First-principles data

We ran PBEsol on a (110)-oriented film of PbYPS (about 12 Å thick, orientation given in the ordered crystal's axes, with bismuth in place of the outermost yttrium) and found that its vacuum work function is 3.8 eV. When a sheet of TaTe2 (R-3m) (1 layer) is calculated with r2SCAN+rVV10, the vacuum work function is 4.5 eV. We ran PBE on the (001) surface of HfZr2N3 (Immm) (9.6 Å film) and found that its vacuum work function is 2.7 eV. When a (1 0 0) slab of tetragonal In₄GaAs₂Bi₃ (I-4m2) (t_film = 6.9 Å) is calculated with r2SCAN, the vacuum work function is 4.3 eV. When a Cl_Te center (6-fold site) in a sheet of GeIn₂Te₄ (doped with 6.25% chlorine) is calculated with r2SCAN (remark: doubtful), the vacuum work function is 5.0 eV. When a (0 0 1) slab of tetragonal InBi intermetallic (P4/nmm) (t_film = 10.0 Å) is calculated with LDA, the vacuum work function is 4.6 eV. When a (1 0 1) slab of tetragonal ordered Sr₀.₅Ca₀.₅ (P4/mmm) (t_film = 13.4 Å) is calculated with PBE, the vacuum work function is 2.7 eV. We ran revPBE on a (0 1 0) slab of monoclinic TiZrSiGe (P2₁/m) (t_film = 7.4 Å) and found that its vacuum work function is 3.6 eV.